Calculated properties

crystal, space group, case, theory, remark, result, measured
CaSi6N8, Imm2, -, DFT (PBEsol), -, hole mass (harmonic mean over directions) 1.512 m_e, -
wurtzite zinc oxide, -, -, GW (G₀W₀@PBE), -, calculated band gap 2.08 eV, band gap 3.35 eV (300 K)
B2 AlRu, Pm-3m, "-3% uniaxial strain along [111], other dimensions held", DFT (PBEsol), without LO-TO splitting, highest zone-center phonon 373 cm-1, -
BaPbHf2O6, Pmm2, uniaxial strain ε = +2.4% along [001], MACE-MPA-0+D3(BJ) (machine-learned potential), -, volume 14.7 Å³/atom, -
Ti2Nb3CrN6, P3m1, -, PET-OMat-S (machine-learned potential), -, lowest optical phonon at the zone centre (negative if imaginary) 83.23 cm⁻¹, -
MgCd2CoO4, P3m1, -, r2SCAN meta-GGA, not the ground state, largest spin moment on one atom 2.447 μB, -
LaKO2, P63/mmc, at 1.5 GPa, r2SCAN meta-GGA, -, lattice constant a 3.738 Å; lattice constant c 14.36 Å; density 4.013 g/cm³; mean distance to the nearest neighbour 2.442 Å, "LaKO2 (α-NaFeO2 type, R-3m) at ambient pressure: density 4.72 g/cm³ (X-ray density)"
C (carbon), -, "two-dimensional structure, both in-plane lattice constants changed by -3%", rSCAN, -, "energy relative to the unstrained cell 72.50 meV/atom; mean in-plane stress, positive in tension -15.23 N/m", -